Within hybrid DFT (HSE06), substitutional Hf on the Nb site (Hf_Nb) in B-niobium pentoxide in C2/c, monoclinic is found to have a magnitude of the Hf displacement from its lattice site for defect charge +1 of 0.15 Å.

Within DFT (PBEsol), the band of the C-H stretch of CH bonded to two C and O (one mode per cell) at the reacting site before the step O-AlMe(OiPr)* + H2O → O-Al(OH)(OiPr)* + CH4 (earlier: AlMe2(OiPr) monomer binds at O-H and loses Me as CH4) on amorphous InGaZnO4 with 6.9 OH per nm² (1.2 nm² cell) (remark: one small patch, and a learned potential made the glass) is found to have an avg. bond length (stretching bonds) of 1.109 Å.

Within hybrid DFT (HSE06), substitutional Ga on the Mg site next to substitutional Ti on the Mg site (Ga_Mg–Ti_Mg) in rocksalt magnesium oxide (charge 0, spin 1/2, about C2v symmetry, nucleus: O with 5 Mg at 2.01 to 2.16 Å and 1 Ga at 2.24 Å, 3.5 Å from the atom with the most spin, mean of 2 alike) (remark: this charge is never the stable one) is found to have an a_iso(¹⁷O) of 14.8 MHz, an anisotropic ¹⁷O hyperfine coupling constant b (A∥ = a + 2b) of 1.56 MHz, a C_Q(¹⁷O) of 0.65 MHz, an asymmetry parameter η of 0.32, a net unpaired spin inside the atomic Voronoi polyhedron of -0.007 electrons and a spin-up minus spin-down s occupation in the atom's PAW sphere of -0.002 electrons.

Within r²SCAN with HSE06 band edges, substitutional Ni on the Al site (Ni_Al) in CuAu-ordered GaAlAs2 (chemically ordered alloy, growth conditions giving the lowest formation energy, Δμ(Ni) = -0.36 eV, Δμ(Al) = -1.02 eV with respect to elemental Ni and Al) (remark: an unsure finite-size correction; not checked against measurements) is found to have a formation energy at the VBM for charge state -3 of 6.11 eV.

Within rev-vdW-DF2, H absorbed interstitially beneath the Si-terminated (10-11) surface of hexagonal MoSi2 (H adlayer at 9.8 at./nm² (7 at./cell), most weakly held atom buried at its energetically preferred site 2.15–4.3 Å down, rest of the layer still on the surface) (remark: this method missed its lab check on pure metals) is found to have an energy relative to the adsorbed state H* of 1.32 eV.

Within r²SCAN on r²SCAN+rVV10 geometries, an O atom (in C2H7O2Si; bonded to H and Si; donating an H bond to O) of the adsorbed product of the step O-SiMe(OMe)2* + H2O → O-SiMe(OH)(OMe)* + MeOH (earlier: SiMe(OMe)3 binds at O-H and loses OMe as MeOH) on amorphous SiO2 with 4.1 OH per nm² (coverage 0.69 per nm²) (remark: one small patch, and a learned potential made the glass; the surface is metastable, as it has a lower form; the product may have lower forms) is found to have a Bader effective charge of oxygen in the ground state of -1.69 e, a Bader charge of O with the core hole (hole charge included) of -1.03 e and a Bader electron gain ΔN of the adsorbate in response to core ionization (overestimates the transferred charge) of 0.12.

Within RPBE//r²SCAN+rVV10, the reaction Ni(CH3COO)2* → Ni vacancy + Ni(CH3COO)2(g) at a top Ni atom (originally bonded to 5 Cl) on (10-14) facet of NiCl2 (cell area 1.44 nm²) (remark: not checked against measurements; a structure isn't fully relaxed; another spin state is close in energy) is found to have a desorption energy (E_des) of the etch product of 0.19 eV.

CH3C(O)CHC(CH2)O* → CH3CCHC(CH2)O* + O* on Al/Cu-terminated η2-CuAl(001) (axes b < c < a) was studied in r²SCAN+rVV10//rev-vdW-DF2 (remark: the same calculation in rev-vdW-DF2 missed its lab check), where its activation barrier relative to the adsorbed reactant equals 1.33 eV.

Within hybrid DFT (HSE06), Si on Al's site near the interface of Al2O3 on Si(001) (3.6 Å into amorphous Al2O3 from interface 2, the lower (001) face of Si against Al2O3, site bonded to 4 O) (remark: one site in one model) is found to have a total spin magnetization in charge state +1 of 0.00 Bohr magnetons, a d(Si–O), shortest bond of the Si atom, q = +1 of 1.582 Å and a q_IAO(Si), charge state +1 of 1.79 e.

An In atom (bonded to 5 O; 3.22 Å from the defect) at interstitial H (charge +1; as a hydroxyl; nearest metals Ga at 2.3 Å, Ga at 2.6 Å, In at 2.6 Å, In at 3.0 Å and Ga at 3.0 Å) in amorphous In-Ga-Zn oxide (In:Ga:Zn = 2:3:1) was studied in HSE06 on r²SCAN geometries (remark: such values missed their lab check, which had only other elements; a learned potential made the glass), where its ¹¹⁵In C_Q equals 176 MHz.

Within HSE06 on r²SCAN geometries, a Ga atom (bonded to 5 O; 3.73 Å from the defect) at an O vacancy holding two H (charge 0; as two H on metals; the missing O was bonded to 3 In and 1 Ga; nearest metals Ga at 2.1 Å, In at 2.2 Å, In at 2.2 Å, In at 2.3 Å and In at 3.6 Å) in amorphous In-Ga oxide (In:Ga = 3:1) (remark: such values missed their lab check; a learned potential made the glass) is found to have a gallium-71 quadrupolar coupling C_Q of -13.8 MHz.

A Ga atom (bonded to 4 O; 3.20 Å from the defect) at an O vacancy with one H 2.8 Å away (charge -1; as H on metal; the missing O was bonded to 2 Ga and 1 Zn; the metals nearest to the vacant site are Ga at 1.5 Å, Zn at 1.9 Å, Ga at 2.1 Å, Zn at 3.3 Å and Ga at 3.4 Å) in amorphous Ga-Zn-O with Ga:Zn = 1:1 was studied in DFT (r2SCAN) (remark: such values missed their lab check; a learned potential made the glass; metals trap two of the electrons), where its gallium-71 quadrupolar coupling C_Q equals -18.3 MHz and its electric field gradient asymmetry parameter equals 0.23.

Within r²SCAN + T-matrix and Boltzmann transport, substitutional Pd on the Si site (Pd_Si) in 4H-silicon carbide (4H phase, 1×10²⁰ cm⁻³ defects on Si h sites, charge state +2, without free-carrier scattering, orientationally averaged) (remark: this method missed its lab check on dopants that give free carriers) is found to have a κ_lat at 300 K with the defects modeled as pure mass disorder of 179 W m⁻¹ K⁻¹.

layered hexagonal phase of AlN containing calcium at 8.33% and hafnium at 8.33% of the cation sites, constrained to stay flat (0% biaxial strain relative to the wurtzite phase's (0001) plane, one Al40Ca4Hf4N48 SQS cell) was studied in r²SCAN+rVV10, where its average Bader charge per Al atom equals 2.52 e, its average Bader charge per Ca atom equals 1.35 e, its average Bader charge per Hf atom equals 2.34 e and its average Bader charge per N atom equals -2.40 e.

As on Ga's site next to Ga on As's site in zinc-blende GaAs in F-43m (charge -1, spin 1/2, about C3v symmetry, nucleus: Ga with 4 As at 2.45 to 2.46 Å, 9.32 Å from the atom with the most spin) was studied in DD-PBE0 on HSE06 geometries (remark: this charge is never the stable one), where its net unpaired spin inside the atomic Voronoi polyhedron equals 0.002 electrons.

A Ga atom (bonded to 5 O; 3.79 Å from the defect) at an O vacancy (charge 0; the missing O was bonded to 2 Ga and 1 Zn; nearest metals Ga at 1.5 Å, Ga at 1.6 Å, Zn at 1.6 Å, Zn at 3.7 Å and Ga at 3.8 Å) in amorphous Ga-Zn-O with Ga:Zn = 2:1 was studied in DFT (r2SCAN) (remark: not checked against measurements; a learned potential made the glass; with the core hole its sign may differ), where its initial-state ΔBE(Ga 1s) vs. the Ga mean in the defect-free film equals 0.06 eV and its initial-state Ga 1s core-level binding energy shift relative to the same atom in the defect-free structure equals -0.11 eV.

Within DFT (r2SCAN), a Zn atom (bonded to 4 O; 3.46 Å from the defect) at interstitial H (charge +1; as a hydroxyl; nearest metals Zn at 2.3 Å, Zn at 2.4 Å, Ga at 2.5 Å, Zn at 2.5 Å and Zn at 2.5 Å) in amorphous Ga-Zn-O with Ga:Zn = 1:2 (remark: such values missed their lab check; a learned potential made the glass) is found to have a C_Q(⁶⁷Zn) of 5.6 MHz and an electric field gradient asymmetry parameter of 0.80.

Within PBE0-D3(BJ)/SMD//B3LYP-D4 with no outer waters and a literature proton hydration energy, the aqueous equilibrium [Sn(C2H4O2)(OH)(H2O)2]⁺ ⇌ [Sn(C2H3O2)(OH)(H2O)] + H2O + H⁺ (ligand, in any protonation state: acetate) (remark: the same calculation in ωB97M-V/SMD missed its lab check; the method's mean absolute error on like measurements is 4.1 log units) is found to have an acidity constant pK_a at 25 °C of 1.1.

Within RPBE on r²SCAN+rVV10 geometries, a shorted capacitor of polar (Pca21) Hf0.5Zr0.5O2 (001) between RuAl(110) electrodes (8 cation planes thick, ordered alloy, CsCl-type RuAl strained to fit the film, abrupt single-domain model, polarization counted from cubic fluorite, with 1/2 F added for each outermost cation at its top interface, at the top electrode) (remark: the same calculation in r2SCAN+rVV10 missed its lab check; includes any change in the interface's bonding) is found to have a Δφ_Bn on switching P from pointing toward the electrode to pointing away from it of -0.60 eV.

Within TASK, interstitial O atom in the vicinity of the a-HfO2/a-Al2O3 interface (a-Al2O3, distance to interface 1 = 1.9 Å, q = +2: bonds to 1 Al + 2 Hf, q = -2: bonds to 2 Al + 1 Hf) (remark: one site in one model; the glass itself may hold the carrier; the defect moves or rebonds away from this site; not converged with the cell's size; its depth differs with its charge; the same calculation in HSE06 missed its lab check) is found to have a +2/0 trap level above the valence band edge of amorphous HfO2 of 0.29 eV.

Within DFT (r2SCAN), substitutional C next to substitutional C (C_Si–C_Si) in silicon-I (net spin moment: 0 μB for charge 0, 1 μB for charge -1) (remark: the spin is unsure; may be a broken-symmetry spin state; the pair isn't bound at some charges) is found to have a configuration-coordinate difference ΔQ between the q = 0 and q = -1 equilibrium geometries of 0.66 amu^½ Å and a max. atomic displacement, 0/-1 of 0.07 Å.

the (30-31) symmetric tilt boundary of hcp ruthenium with tilt axis [1-210] (0 K tensile test along the GB normal without lateral cell relaxation, 450 eV cutoff, 60-site bicrystal with a minimum width of 2.7 Å and a boundary every 12 Å) was studied in RPBE (remark: not checked against measurements; a lower structure of the boundary may exist; the cell's two boundaries interact; usually a few % past an instability), where its theoretical tensile strength from the maximum of the normal stress–strain curve equals 26.6 GPa.

An In atom (bonded to 4 O; 3.12 Å from the defect) at interstitial H (charge -1; as H on metal; nearest metals In at 1.9 Å, In at 2.8 Å, In at 2.8 Å, In at 3.1 Å and In at 3.5 Å) in glassy In2O3 was studied in LAK on r²SCAN geometries (remark: such values missed their lab check, which had only other elements; a learned potential made the glass; usually not the lowest form at this charge), where its ¹¹⁵In C_Q equals -191 MHz.

Within r²SCAN+rVV10//rev-vdW-DF2, the reaction AlH3(N(CH3)3)* → AlH2(N(CH3)3)* + H* on Al-terminated Al3Ta(110) precovered with 17.9 Ta per nm² (A = 1.4 nm²) (remark: the same calculation in rev-vdW-DF2 missed its lab check on clean surfaces' barriers; no saddle, as the path falls straight to the products) is found to have a maximum energy along the proposed reaction path, relative to the gas-phase reactant of -4.64 eV.

A surface O atom (bonded to H and 2 Zn; 0.2 Å above the adsorbate-free surface's top heavy atom) beside intact adsorbed SiMe2(NMe2)2 on hydroxylated wurtzite ZnO(0001), with 5.6 bridging OH per nm² (coverage 0.92 per nm²) was studied in r²SCAN on r²SCAN+rVV10 geometries (remark: the slab has an unscreened polarization field; a bond of the surface opens), where its Bader effective charge of oxygen in the ground state equals -1.28 e and its Bader charge of O with the core hole (hole charge included) equals -0.85 e.

Within hybrid DFT (HSE06), substitutional S on the O site (S_O) in sapphire (alumina) (charge +1, spin 1/2, about C2 symmetry, nucleus: Al with 5 O at 1.77 to 2.09 Å and 1 S at 2.28 Å, 2.28 Å from the atom with the most spin, mean of 2 alike) (remark: this charge is never the stable one) is found to have a ²⁷Al quadrupolar coupling constant of -7.31 MHz, an asymmetry parameter η of 0.84, a net unpaired spin inside the atomic Voronoi polyhedron of 0.016 electrons, a spin-up minus spin-down p occupation in the atom's PAW sphere of 0.003 electrons and an integrated d spin density inside the atomic PAW sphere of 0.003 electrons.

Within DD-RSH-CAM, Mn at an interstitial site (Mn_i) in tetragonal lead titanate is found to have a nearest-neighbour distance d_NN of Mn (neighbour: O), charge +7 of 1.83 Å, a nearest-neighbour distance d_NN of Mn (neighbour: O), charge +3 of 1.85 Å, a nearest-neighbour distance d_NN of Mn (neighbour: O), charge +2 of 1.86 Å and a nearest-neighbour distance d_NN of Mn (neighbour: O), charge +1 of 1.86 Å.

A Zn atom (bonded to 4 O; 3.32 Å from the defect) at an O vacancy holding one H (charge -1; as H on metal; the missing O was bonded to 4 Zn; nearest metals Zn at 1.7 Å, Zn at 1.7 Å, Zn at 1.9 Å, Zn at 2.3 Å and Zn at 3.2 Å) in amorphous In-Zn-O with In:Zn = 1:2 was studied in HSE06 on r²SCAN geometries (remark: such values missed their lab check; a learned potential made the glass; it may ionize in a larger cell; metals trap two of the electrons, and in HSE06 such forms are almost never as stable as charge +1; the sign means little, as η is near 1), where its C_Q(⁶⁷Zn) equals -27.8 MHz.

C on O's site next to Sn on Hf's site in monoclinic HfO2 in P21/c (on the O site with 3 Hf neighbours at a mean 2.08 Å, net spin 0 μB at charge +2 and 1 μB at charge +1, in a metastable form at charge +2) was studied in DFT (r2SCAN) (remark: a lower electronic state was found; one charge is never the lowest (negative U); from an extrapolated curve; such barriers missed their lab check, and real ones can be far lower), where its classical electron trapping barrier from configuration-coordinate potential energy curves, defect charge +2 before capture equals 0.55 eV.

Within DD-PBE0, interstitial hydrogen in amorphous indium scandium oxide (In:Sc = 5:1) (remark: a learned potential made the glass; not checked against measurements; only 4 of 12 sites gave a value; in r2SCAN it would probably ionise first at most sites) is found to have a σ of the lowest single-hop energy barrier over sites, metal-bound H → hydroxyl, charge -1 of 0.28 eV.

H grain-boundary diffusion in fcc Al along the Σ5 (310)[001] symmetric tilt boundary was studied in DFT (PBEsol) (remark: the same calculation in r2SCAN missed its lab check), where its E_a along [001], with any defect formation energy included equals 0.17 eV, its E_a along [1-30], with any defect formation energy included equals 0.23 eV, its activation energy difference relative to bulk diffusion, along the easiest direction equals -0.01 eV and its activation energy in the easiest direction minus the bulk value, plus the segregation energy equals -0.27 eV.

Within DFT (PBEsol), the band of the rock of NH2 bonded to Si (the higher in wavenumber of 2 such; 3 modes per cell) at the reacting site after the step N-H* + HfI4 → N-HfI3* + HI on β-Si3N4(0001) with 6.0 NH2 and 6.0 NH per nm² (1.5 nm² cell) (remark: not checked against measurements; the product may have lower forms; rough, from few k-points) is found to have a per-cell infrared absorption intensity summed over x and y in the surface plane of 340 km/mol.